Q: What does HSE06 give for a native oxygen interstitial neighboring a carbon atom occupying a silicon lattice site (O(i)–C(Si)) in alpha-quartz SiO2 (P3_221) (charge -1, spin 1/2, about C1 symmetry, nucleus: O with 1 Si at 1.64 Å, part of the defect and with the most spin) (remark: this charge is never the stable one)?
A: The isotropic ¹⁷O hyperfine coupling a is -44.2 MHz, the axial ¹⁷O hyperfine coupling b (A∥ = a + 2b) is -128 MHz, the quadrupole coupling eQVzz/h of ¹⁷O is -12.5 MHz, the field-gradient asymmetry η is 0.40, the net spin on the atom (in its Voronoi cell) is 0.823 electrons and the net s spin on the atom (in its PAW sphere) is 0.011 electrons.

Task: estimate the DD-PBE0 on HSE06 geometries result for nickel in an interstitial position (Ni(i)) in monoclinic HfO2 (charge -1, spin 1/2, about C1 symmetry, nucleus: O with 4 Hf at 2.10 to 2.26 Å and 1 Ni at 2.14 Å, 2.14 Å from the atom with the most spin) (remark: this charge is never the stable one).
Answer: isotropic ¹⁷O hyperfine coupling a -58.0 MHz, axial ¹⁷O hyperfine coupling b (A∥ = a + 2b) -10.6 MHz, quadrupole coupling eQVzz/h of ¹⁷O 1.53 MHz and net spin on the atom (in its Voronoi cell) 0.069 electrons